DFT results

ordered ZnSe0.25S0.75 in P-43m, antimony-on-zinc substitution, ordered alloy | DD-RSH-CAM | distance from the Sb atom to its nearest neighbour, S (charge 0): 2.59 Å | displacement of the Sb atom from the lattice site (charge 0): 0.71 Å | distance from the Sb atom to its nearest neighbour, S (charge -1): 2.65 Å | displacement of the Sb atom from the lattice site (charge -1): 0.74 Å